## H-covered InP(001)-2×2, reaction H* → H(g) (desorption of a radical) at a surface P atom, a single H on every dimer, surface cell of 1.39 nm²
HSE06-D3(BJ)//r²SCAN+rVV10 results
remark: not checked against measurements
energy change on desorption: 3.37 eV

## bare RuO2(110), reaction aniline → C6H6N* + H* (by C-H scission), 1.18 nm² cell, gas at 10 Pa
transition-state theory on optB88-vdW//r²SCAN+rVV10 results
remark: r2SCAN+rVV10 missed its lab check on sticking probabilities; its electronic state is in doubt; r2SCAN+rVV10's magnetism here may be an artefact; the product can fall back, so it assumes a further step that takes 1 s; with estimated vibrations
log10 of net reaction events per site per second at 150 °C, disregarding competing reactions: -0.6
log10 of net reaction events per site per second at 250 °C, disregarding competing reactions: -0.4
log10 of net reaction events per site per second at 350 °C, disregarding competing reactions: -0.3
log10 of net reaction events per site per second at 450 °C, disregarding competing reactions: -0.2